Formula & System & Functional & Remark & Segregation energy from a substitutional site in bulk Ru (negative if bound) [eV] \\
\hline
Pt at the (10-12)[1-210] symmetric tilt grain boundary of hcp Ru & Ru-site substitution, d = 1.9 Å from the GB plane, GB area per solute 0.69 nm² & r²SCAN & this method missed its lab check & 0.03 \\